amorphous oxide with a metal composition of In:Ga:Zn = 1:3:6, metal with the most spin at interstitial H (charge 0; with a neutral H atom or a hole on O) by LAK on r²SCAN geometries (remark: a learned potential made the glass; the isotropic part lacks core polarization; such forms are almost never the stable ones; some sites aren't minima in HSE06; most sites ionize in HSE06) -> isotropic ⁶⁷Zn hyperfine coupling (mean over 10 sites where that is Zn) -45.0 MHz, isotropic ⁶⁷Zn hyperfine coupling (lowest of 10 sites where that is Zn) -59.0 MHz, isotropic ⁶⁷Zn hyperfine coupling (highest of 10 sites where that is Zn) -19.0 MHz, scatter (1σ) of the isotropic ⁶⁷Zn hyperfine coupling (over 10 sites where that is Zn) 14 MHz, isotropic ⁶⁷Zn hyperfine coupling (mean over the 3 sites where it's bonded to 3 O and 1 H) -47.0 MHz, isotropic ⁶⁷Zn hyperfine coupling (mean over the 5 sites where it's bonded to 4 O and 1 H) -52.0 MHz
amorphous Ga-Zn-O with Ga:Zn = 1:5, Zn atom (neighbours O at 1.92, 1.98, 2.01, 2.22 and 2.41 Å; nearest metal Ga at 2.93 Å; 2.65 Å from the defect) at interstitial H (charge 0; as H on metal; nearest metals Zn at 1.8 Å, Zn at 1.8 Å, Zn at 2.7 Å, Zn at 2.9 Å and Zn at 2.9 Å) by HSE06 on r²SCAN geometries (remark: a learned potential made the glass; the isotropic part lacks core polarization; this form is never the stable one in HSE06) -> isotropic ⁶⁷Zn hyperfine coupling constant -8.3 MHz, ⁶⁷Zn HFC tensor principal value of least magnitude -8.0 MHz, ⁶⁷Zn hyperfine principal value (intermediate in magnitude) -8.4 MHz, ⁶⁷Zn hyperfine coupling Azz (largest-magnitude principal value) -8.4 MHz